r²SCAN with HSE06's shift run on glassy Ge35As15Sb5Te45 (at.%) (remark: a learned potential made the glass) finished: refractive index at 1550 nm = 4.512
r²SCAN with HSE06's shift run on glassy Ge50Se30Sb20 (remark: a learned potential made the glass) finished: refractive index at 1550 nm = 4.464
r²SCAN with HSE06's shift run on glassy Ge43As22Sb5Se30 (at.%) (remark: a learned potential made the glass) finished: refractive index at 1550 nm = 4.121
r²SCAN with HSE06's shift run on glassy Sb42Se58 (at.%) (remark: a learned potential made the glass) finished: refractive index at 1550 nm = 3.423
r²SCAN with HSE06's shift run on glassy Ge18Te32Se50 (at.%) (remark: a learned potential made the glass) finished: refractive index at 1550 nm = 3.071
r²SCAN with HSE06's shift run on glassy Sn11Te89 (at.%) (remark: a learned potential made the glass) finished: refractive index at 1550 nm = 5.413
r²SCAN with HSE06's shift run on glassy Ga20Ge30Sb12Te38 (at.%) (remark: a learned potential made the glass) finished: refractive index at 1550 nm = 4.402
r²SCAN with HSE06's shift run on amorphous Sb50Ge20Se30 (remark: a learned potential made the glass) finished: refractive index at 1550 nm = 5.101
r²SCAN with HSE06's shift run on glassy Se50Te30Ge20 (remark: a learned potential made the glass) finished: refractive index at 1550 nm = 3.027
r²SCAN with HSE06's shift run on glassy In11Ge23Se66 (at.%) (remark: a learned potential made the glass) finished: refractive index at 1550 nm = 2.534
r²SCAN with HSE06's shift run on amorphous Ge50P11Si8S31 (remark: a learned potential made the glass) finished: refractive index at 1550 nm = 3.802
r²SCAN with HSE06's shift run on amorphous Ge20Sb5S48Te27 (remark: a learned potential made the glass) finished: refractive index at 1550 nm = 2.746
r²SCAN with HSE06's shift run on amorphous Ga12Ge7Te43S38 (remark: a learned potential made the glass) finished: refractive index at 1550 nm = 3.584
r²SCAN with HSE06's shift run on glassy As17Se63S20 (at.%) (remark: a learned potential made the glass) finished: refractive index at 1550 nm = 2.602
r²SCAN with HSE06's shift run on glassy Se40Te30Ge20Si10 (remark: a learned potential made the glass) finished: refractive index at 1550 nm = 2.928
r²SCAN with HSE06's shift run on amorphous P15Ge8Te42Se35 (remark: a learned potential made the glass) finished: refractive index at 1550 nm = 3.767